Formula  Space group  Method  Electron effective mass [m_e]
rhombohedral Al4P2AsSb  R3m  GGA-PBE  0.35